Calculated properties

We ran HSE on a (001)-oriented orthorhombic Ba2ReO5 surface [Pnma] (top layer Ba, then O, from the bulk band edges) (remark: The ionisation energy lies outside the usual range, so it may be wrong) and found that its electron affinity χ is 0.98 eV.

We ran r²SCAN on a (001)-oriented orthorhombic NdPS surface [Pnma] (top layer S, then S and Nd, from the bulk band edges) (remark: 4f levels left out) and found that its electron affinity χ is 4.99 eV.

When the (100) surface of KTi2H2F11 [P-1] (ending in 2 F over F, from the bulk band edges) is calculated with HSE, the electron affinity χ is 4.67 eV.

When a (001)-oriented monoclinic lithium cerium tetraphosphate surface [C2/c] (top layer O (out of PO2), then O, PO (out of PO2) and PO, from the bulk band edges) is calculated with r²SCAN+U, the electron affinity χ is 4.83 eV.

When a (130)-oriented orthorhombic tin monoxide surface [Pmn21] (top layer O (out of SnO), then Sn (out of SnO) and SnO, from the bulk band edges) is calculated with HSE, the electron affinity χ is 3.25 eV. In experiments on SnO (P4/nmm), the electron affinity is 3.8 eV (printed film about 4 nm thick, UPS).

When a (10-1)-oriented monoclinic BiSb3S6 surface [P21/m] (top layer Sb, then S and S, from the bulk band edges) is calculated with HSE, the electron affinity χ is 3.87 eV.

We ran r²SCAN on the (110) surface of GaRuSbO6 [P42nm] (ending in 3 O over Ga2Ru2Sb2O6, from the bulk band edges) and found that its electron affinity χ is 5.71 eV.

When a (001) slab of tetracalcium phosphate (Ca4O(PO4)2) (top layer half a plane of Ca2O6, then O, from the bulk band edges) is calculated with HSE, the electron affinity χ is 0.33 eV.

We ran r²SCAN on the (010) surface of Ca2Ga2O5 [Ima2] (ending in half a plane of O over O, from the bulk band edges) and found that its electron affinity χ is 3.52 eV.

When a (100)-oriented orthorhombic Sr2WO5 surface [Pnma] (top layer 2 O, then Sr (out of SrW), O, W (out of SrW) and O, from the bulk band edges) is calculated with HSE, the electron affinity χ is 2.08 eV.

When the (20-1) surface of SrSn(PO4)2 [C2/c] (ending in half a plane of Sr over O, from the bulk band edges) is calculated with HSE, the electron affinity χ is 2.86 eV.

We ran r²SCAN on a (001) slab of monoclinic BeAlSiO4(OH) [P21/c] (top layer H, then half a plane of O, BeO (out of BeSiO2), half a plane of Al, SiO (out of BeSiO2), half a plane of O, O and H, from the bulk band edges) and found that its electron affinity χ is 0.59 eV.

When a (102)-oriented tetragonal NbV3O10 surface [P-4m2] (top layer O (out of VO), then O (out of NbO3), half a plane of O, VO2 (out of VO3), V and VO, from the bulk band edges) is calculated with r²SCAN+rVV10, the electron affinity χ is 6.49 eV.

When the (100) surface of WO3 [P212121] (ending in W over O, from the bulk band edges) is calculated with r²SCAN, the electron affinity χ is 6.43 eV. Experimentally, WO3 (P21/c) has an electron affinity of 6.4 eV.

We ran HSE on a (101)-oriented orthorhombic BaCu2O3 surface [Cmmm] (top layer BaCu2O3, then BaCu2O3, from the bulk band edges) and found that its electron affinity χ is 1.56 eV.

We ran HSE on the (120) surface of NaMoSbO5 [P21/c] (ending in O over O, Mo, Na, O, O and SbO, from the bulk band edges) and found that its electron affinity χ is 3.39 eV.

When a (110)-oriented cubic magnesium nitride surface (top layer Mg3N, then 2 N, from the bulk band edges) is calculated with HSE, the electron affinity χ is 2.27 eV.

When a (101)-oriented orthorhombic SrCu2O3 surface [Cmmm] (top layer SrCu2O3, then SrCu2O3, from the bulk band edges) is calculated with r²SCAN, the electron affinity χ is 3.33 eV.

We ran r²SCAN on a (100)-oriented orthorhombic Al2SeO6 surface [Pnnm] (top layer 2 O, then O, from the bulk band edges) and found that its electron affinity χ is 5.00 eV.

We ran r²SCAN on a (110)-oriented monoclinic Gd11Y5O24 surface [C2] (top layer GdO2, then Y2O2, GdO2, GdO3, 2 Gd and GdO3, from the bulk band edges) and found that its electron affinity χ is 0.95 eV.

We ran HSE on a (101)-oriented copper molybdate-III surface (top layer O, then O, from the bulk band edges) and found that its electron affinity χ is 5.74 eV.

When a (110)-oriented cubic ordered Ga0.25Al0.75N surface [P-43m] (top layer GaAlN2, then Al2N2, from the bulk band edges) is calculated with HSE, the electron affinity χ is 2.23 eV.

When a (100)-oriented orthorhombic arsenic pentasulfide surface [Fdd2] (top layer AsS, then S, from the bulk band edges) is calculated with r²SCAN+rVV10, the electron affinity χ is 4.36 eV.

We ran HSE on a (100)-oriented orthorhombic Ba(NO3)Cl surface [Pnma] (top layer Ba, then O, from the bulk band edges) and found that its electron affinity χ is 3.52 eV.

We ran r²SCAN+U on a (010)-oriented monoclinic LuWO4 surface [P2/c] (top layer 2 O, then Lu, from the bulk band edges) and found that its electron affinity χ is 4.13 eV.

We ran r²SCAN on a (100)-oriented cubic VIrGe surface [F-43m] (top layer VGe, then Ir, from the bulk band edges) and found that its electron affinity χ is 3.93 eV.

We ran HSE on the (02-21) surface of Ag3VSe3S [R3m] (ending in V over S, from the bulk band edges) and found that its electron affinity χ is 3.35 eV.

We ran r²SCAN on the (011) surface of KLi2BO3 [Pnma] (ending in K over Li and O, from the bulk band edges) and found that its electron affinity χ is -2.09 eV.

We ran r²SCAN on a (112)-oriented orthorhombic zinc sulfate surface [Cmcm] (top layer O, then O, from the bulk band edges) and found that its electron affinity χ is 3.91 eV.

We ran r²SCAN+rVV10 on the (010) surface of Cs2SiAs2 [Ibam] (ending in Cs over As, from the bulk band edges) and found that its electron affinity χ is 0.74 eV.

We ran r²SCAN on a (001)-oriented orthorhombic MgSn2O3 surface [Pnma] (top layer O, then Sn, from the bulk band edges) and found that its electron affinity χ is 3.58 eV.

When a (102)-oriented tetragonal HoBi2O4Cl surface [P4/mmm] (top layer O, then O and Bi, from the bulk band edges) is calculated with r²SCAN (remark: 4f levels left out), the electron affinity χ is 4.13 eV.